[DFT-HSE06] tetragonal lithium strontium bismuth antimonide Li4Sr4Bi3Sb (space group I4mm, #107), +0.75% uniaxial strain along [100] (remark: doubtful): CBM effective mass = 0.51 m0
[HSE06+D3] triclinic C4H4N2O3 (space group P-1, #2), at 6 GPa: calculated band gap = 3.40 eV
[DFT-PBEsol] Li7Cu (space group Pmmm): DOS near EF (about ±0.2 eV) = 0.420 states/eV per atom, structural energy difference relative to the Cmmm form = 6.97 meV/atom
[SevenNet-0 (machine-learned potential)] tetragonal WRu2Ni3Al4 intermetallic (space group P4mm, #99): V/N = 13.0 Å3/atom